{"formula": "Rh(OH)Cl₂ + H₂O → Rh(OH)₂Cl + HCl (gas-phase protonolysis)", "xc": "collision-limit rate theory on ωB97M-V//ωB97X-D3(BJ)", "remark": "this method missed its lab check on rates; no saddle was found, and the real rate may be far lower; a ground state's spin is unsure", "log10 per-collision reaction probability (upper bound, 100 °C, high-pressure limit)": -6.3, "log10 per-collision reaction probability (upper bound, 200 °C, high-pressure limit)": -5.1, "log10 per-collision reaction probability (upper bound, 300 °C, high-pressure limit)": -4.3, "log10 per-collision reaction probability (upper bound, 400 °C, high-pressure limit)": -3.7}
{"formula": "the gas-phase ligand exchange Sn(C2H5)Cl + Zn(C2H5)2 → Sn(C2H5)2 + Zn(C2H5)Cl", "xc": "collision-limit rate theory on ωB97M-V//ωB97X-D3(BJ)", "remark": "not checked against measurements; no saddle was found, and the real rate may be far lower", "log10 per-collision reaction probability (upper bound, 100 °C, high-pressure limit)": -0.6, "log10 per-collision reaction probability (upper bound, 200 °C, high-pressure limit)": -0.7, "log10 per-collision reaction probability (upper bound, 300 °C, high-pressure limit)": -0.7, "log10 per-collision reaction probability (upper bound, 400 °C, high-pressure limit)": -0.7}
{"formula": "the gas-phase ligand exchange ScH2Cl + SiH4 → ScH3 + SiH3Cl", "xc": "collision-limit rate theory on ωB97M-V//ωB97X-D3(BJ)", "remark": "not checked against measurements; no saddle was found, and the real rate may be far lower", "log10 per-collision reaction probability (upper bound, 100 °C, high-pressure limit)": -19.8, "log10 per-collision reaction probability (upper bound, 200 °C, high-pressure limit)": -15.7, "log10 per-collision reaction probability (upper bound, 300 °C, high-pressure limit)": -12.9, "log10 per-collision reaction probability (upper bound, 400 °C, high-pressure limit)": -11.0}
{"formula": "the gas-phase ligand exchange ZrH3Cl + SiH4 → ZrH4 + SiH3Cl", "xc": "collision-limit rate theory on ωB97M-V//ωB97X-D3(BJ)", "remark": "not checked against measurements; no saddle was found, and the real rate may be far lower", "log10 per-collision reaction probability (upper bound, 100 °C, high-pressure limit)": -19.0, "log10 per-collision reaction probability (upper bound, 200 °C, high-pressure limit)": -15.1, "log10 per-collision reaction probability (upper bound, 300 °C, high-pressure limit)": -12.5, "log10 per-collision reaction probability (upper bound, 400 °C, high-pressure limit)": -10.6}